Simulation summary

VASP (PBEsol) run on crystal of GaP with magnesium doping of 10^17.35 per cm³, thermally annealed at 550 °C following 720 °C growth at anion share 0.4 under hydrogen at 10^−1 bar finished: common logarithm of the number of holes per cubic centimeter = 17.31, acceptor ionization energy = 0.0392 eV, μ − μ_sat = -0.344 eV
VASP (PBEsol with hybrid band edges) run on InSe containing 10^20 Mg atoms/cm³, grown at 600 °C and anion richness 0.8 (0 = anion-poor, 1 = anion-rich) finished: common logarithm of the number of holes per cubic centimeter = 14.76, acceptor ionization energy = 0.119 eV, μ − μ_sat = 0.683 eV
VASP (PBEsol with hybrid band edges) run on Si, doped with 10^19.58 cm⁻³ Ga and 10^20 cm⁻³ Sn, grown at 1200 °C with 10^0 bar of hydrogen finished: common logarithm of the number of holes per cubic centimeter = 19.58
HSE06 defect energies with mass action run on WSe2, doped with 10^20.7 cm⁻³ Ta, grown at 1100 °C with anion share 0.55 finished: common logarithm of the number of holes per cubic centimeter = 20.70, μ − μ_sat = -0.200 eV
VASP (PBEsol with hybrid band edges) run on WSe2 with 40% WS2, doped with 10^20.65 cm⁻³ Ta, grown at 1100 °C with anion share 0.6 finished: common logarithm of the number of holes per cubic centimeter = 20.65, log₁₀ of the solute saturation concentration in cm⁻³ = 20.75, μ − μ_sat = -0.0647 eV
VASP (PBEsol) run on B-doped Si (10^18.5 cm⁻³) grown at 1200 °C finished: common logarithm of the number of holes per cubic centimeter = 18.50, acceptor ionization energy = 0.0263 eV, compensating charge density (log10 of the value in cm⁻³) = 13.04, μ − μ_sat = -0.553 eV
Our DFT code (r2SCAN) run on Al-doped 4H-SiC (N_Al = 10^17 cm⁻³, T_growth = 1400 °C, anion share = 1) finished: common logarithm of the number of holes per cubic centimeter = 16.73, μ − μ_sat = -1.55 eV
VASP (PBEsol) run on GaP, doped with 10^17 cm⁻³ Zn, grown at 900 °C with anion share 0 finished: common logarithm of the number of holes per cubic centimeter = 16.98, acceptor ionization energy = 0.0404 eV, log₁₀ of the solute saturation concentration in cm⁻³ = 19.67, μ − μ_sat = -0.958 eV